Computed values

According to r2SCAN, substitutional Sn on Ti sites at the (131) twin boundary of C54-TiSi$_{2}$ (one impurity atom per 0.73 nm², a being the shortest cell edge and c the longest) (remark: not checked against measurements) has a minimum segregation energy over all sites, relative to a substitutional site in bulk TiSi$_{2}$ (negative if bound) of -0.48 eV.

According to PBEsol, Ru substituting for Si at the coincidence interface of C54 TiSi2(001) with Ru(0001) (one solute per 0.79 nm² of interface, 1:3 commensurate surface cells, twist angle 29.9°, in-plane strains of 2% and 1.4% in Ru, axes chosen so that a < b < c) (remark: not checked against measurements; an idealized interface, with no sites tried inside the Ru) has a minimum segregation energy over all sites, relative to a substitutional site in bulk TiSi$_{2}$ (negative if bound) of -0.93 eV.

According to PBEsol, the Mo_Si substitutional defect at the coherent heterointerface of C54 TiSi$_{2}$(001) and α-quartz SiO$_{2}$(0001) (O-terminated) (one solute atom per 0.59 nm², matched at 1:1 surface cells, rotated by 0.1°, SiO$_{2}$ strained by -2.9% and -3.4%, with a the shortest axis and c the longest) (remark: not checked against measurements; an idealized interface, with no sites tried inside the SiO2) has a minimum segregation energy over all sites, relative to a substitutional site in bulk TiSi$_{2}$ (negative if bound) of -1.27 eV.